Calculated properties

## a Σ5(210) grain boundary in Cu
r2SCAN (VASP, on a learned potential's structure, cutoff ev: 450, mesh ang: 45) results
boundary energy: 1.007 J/m²

## Si⁰–Si²⁺–O diffusion pathway for gallium at the interface between (001) silicon and SiO2 (model A, entry 57: Si–Si = 2.32 Å, Si–O–Si = 148°)
r2SCAN (CP2K, relaxed, spin orbit: False) results
formation energy relative to the atom in crystalline Si: 3.14 eV

## B for Si in plane 1 (site 2, with 1 Zr and 3 Si as neighbours) at a contact of amorphous Zr0.50Si0.50 on Si, sample 3
HSE06+SOC results
segregation energy from the bulk: -0.53 eV
shift of the electron barrier: 0.139 eV

## (20-23) Ru GB with C solute in interstitial void 3
r2SCAN meta-GGA results
segregation energy per defect: -0.61 eV
excess volume: 0.473 Å

## Σ5 (310) grain boundary in iridium with chlorine replacing the host atom at the spacious site
r2SCAN meta-GGA results
segregation energy per defect: -2.58 eV
excess volume: 1.26 Å

## O on Re–Tc–Re(0001)
BEEF-vdW (VASP, free layers: 3, k points: 12, layers: 6, spin orbit: False) results
O adsorption energy at 1/4 ML: -3.49 eV
upright O vibration at 1/4 ML: 524 cm⁻¹

## As for Ge in the film (site 5, with 3 Ti, 2 Ge and 1 Si as neighbours) at a contact of amorphous Ti0.33(Si,Ge)0.67 on Si0.5Ge0.5, sample 4
HSE06+SOC results
segregation energy from the bulk: -1.31 eV
shift of the electron barrier: -0.071 eV

## Ga for Ge in plane 5 (site 3, with 1 Ge and 3 Si as neighbours) at a contact of amorphous Ti0.50(Si,Ge)0.50 on Si0.5Ge0.5, sample 4
r2SCAN (VASP, relaxed) results
segregation energy from the bulk: -0.26 eV
shift of the electron barrier: 0.757 eV
volume added by the dopant: -1.98 Å³

## oxygen on a monolayer of Ru on Ag(111) at -3% strain
the mean of r2SCAN and BEEF-vdW results
O adsorption energy at 1/4 ML: -3.73 eV
O adsorption energy from 1/4 to 1/2 ML: -3.34 eV
O adsorption energy from 1/2 to 1 ML: -2.39 eV
change in work function at 1/4 ML: -0.14 eV
upright O vibration at 1/4 ML: 363 cm⁻¹
energy of swapping the top two layers under oxygen: 1.3 eV/atom

## Se substituting for Si in the film (site 8, 5 Ti and 3 Si neighbors) of the amorphous Ti0.50Si0.50/Si contact (wide sample 9)
HSE06+SOC results
segregation energy from the bulk: -1.59 eV
shift of the electron barrier: 0.003 eV

## Σ9(221) boundary in copper with oxygen segregated to interstitial site 1
LDA (CP2K, on a learned potential's structure) results
specific resistance: 0.794 fΩ m²

## rhodium Σ11(113) boundary hosting boron in interstitial void no. 1
r2SCAN (our DFT code, on a learned potential's structure, mesh ang: 32) results
segregation energy per defect: -0.65 eV
boundary energy: -0.38 J/m²

## S-doped Ru (10-12) GB (substitutional, tight site)
LDA (Quantum ESPRESSO, on a learned potential's structure, mesh ang: 32) results
segregation energy per defect: -1.85 eV

## B-doped a-Ti0.50Si0.50/Si contact (sample 6, dopant on Si site 3 in plane 4, with 4 Si neighbors)
r2SCAN (VASP, relaxed) results
segregation energy from the bulk: -0.28 eV
shift of the electron barrier: 0.687 eV
volume added by the dopant: -11.3 Å³

## a Σ5 twist (100) grain boundary in W with C in hole 2
r2SCAN meta-GGA results
segregation energy per defect: -3.80 eV
boundary energy: 1.84 J/m²
excess volume: 0.335 Å

## As migration at the rough Si(001)–SiO2 boundary (pathway Si2+–NH–Si4+, O replaced by NH, across 6, θ(Si–O–Si) = 132°)
r2SCAN (CP2K, on a learned potential's structure, mesh: 2, spin orbit: False) results
migration barrier: 1.80 eV

## interstitial P in the amorphous film of an a-Ti0.50(Si,Ge)0.50/Si0.5Ge0.5 contact (site 1, 1 Ti, 2 Ge and 4 Si neighbors, sample 14)
r2SCAN (our DFT code, on VASP's structure) results
segregation energy from the bulk: 1.01 eV
shift of the electron barrier: 0.02 eV

## H hopping along Si¹⁺-Si²⁺-O at a Si(110)/SiO2 interface, model H (entry 51: Si-Si 2.36 Å, Si-O-Si 144°)
HSE06 hybrid DFT results
migration barrier: 1.21 eV

## chemisorbed oxygen on Tb(0001)
the mean of r2SCAN and BEEF-vdW results
remark: unreliable for Cr and the heavier lanthanides; may be unconverged
change in work function at 1/4 ML: 0.28 eV

## Ge hopping along Al(for Si⁰)-Si³⁺-O at a Si(110)/SiO2 interface, model E (entry 54: Si-Si 2.30 Å, Si-O-Si 146°)
HSE06 hybrid DFT results
migration barrier: 3.81 eV

## a Σ17(530) grain boundary in Mo with C in hole 1
r2SCAN meta-GGA results
segregation energy per defect: -2.24 eV
boundary energy: 0.83 J/m²
excess volume: 0.308 Å
specific resistance: 0.807 fΩ m²

## Si diffusion across the Si⁴⁺-O-Si⁴⁺ bridge in amorphous SiO2 (model F, site 14, Si-O-Si bond angle 125°, charge state +1)
HSE06 (CP2K, on relaxed structures, arrangements: 3, mesh: 1) results
formation energy relative to the atom in crystalline Si and a host with the same charge: -0.33 eV

## O/Pd(1 ML)/Ru(0001) (1 L O2 dosed at 350 K)
kinetic Monte Carlo on r2SCAN (VASP) results
oxygen coverage: 0.00 ML

## Si(001)/SiO2 interface model A, Si migration path NH-Si(4+)-O (one O replaced by NH, around #28, Si-O-Si 148 and 148 deg)
HSE06 (VASP, on relaxed structures, force limit: 0.02) results
migration barrier: 0.77 eV

## P-doped a-Ti0.33Si0.67/Si contact (sample 3, dopant on Si site 1 in plane 1, with 4 Si neighbors)
HSE06 (VASP, unrelaxed, k points: 2) results
segregation energy from the bulk: -0.65 eV
shift of the electron barrier: -0.492 eV

## oxygen adsorbed on Ta(110) after dosing 13.7 L O2 at 350 K
r2SCAN (VASP) results
adsorption energy of the last O atoms: -5.17 eV
mean O adsorption energy: -5.24 eV

## Sn for Si in plane 3 (site 1, with 4 Si as neighbours) at a contact of amorphous Ti0.50Si0.50 on Si, sample 11
r2SCAN (VASP, unrelaxed, k points: 4, spin orbit: False) results
segregation energy from the bulk: 0.12 eV
shift of the electron barrier: -0.024 eV

## Ge jump along Si(0)-Si(II)-O in model D of the Si(110)–SiO2 interface strained by -0.1% (entry no. 40, Si-Si distance 2.34 Å, Si-O-Si angle 140°)
HSE06 (CP2K, on a learned potential's structure, mesh: 2) results
formation energy relative to the atom in crystalline Si: 2.01 eV

## B migration along Se–Si⁴⁺–O (Se substituting for O) at the Si(111)/SiO2 interface (model B, around site 27, Si–O–Si angles 142° and 136°)
HSE06 (VASP, on relaxed structures, arrangements: 3) results
formation energy relative to the atom in crystalline Si: 1.02 eV

## oxygen adsorbed on a single atomic layer of ruthenium on iridium (111) subjected to +7.5% strain
the mean of r2SCAN and BEEF-vdW results
O adsorption energy at 1/4 ML: -3.37 eV
O adsorption energy from 1/4 to 1/2 ML: -2.59 eV
change in work function at 1/4 ML: 0.27 eV
upright O vibration at 1/4 ML: 411 cm⁻¹
energy of swapping the top two layers under oxygen: 0.18 eV/atom

## Al replacing Ge in layer 1 at an amorphous Ti0.50(Si,Ge)0.50 contact to Si0.5Ge0.5 (sample 10, site 2, nearest neighbours: 3 Ti, 2 Ge, 1 Si)
r2SCAN meta-GGA results
volume added by the dopant: -1.35 Å³
energy left once the dopant is taken out: 0.0010 eV
volume change left once the dopant is taken out, in size: 0.23 Å³

## oxygen adsorbed on V(110) after dosing 3 L O2 at 350 K
kinetic Monte Carlo on BEEF-vdW (VASP) results
oxygen coverage: 0.46 ML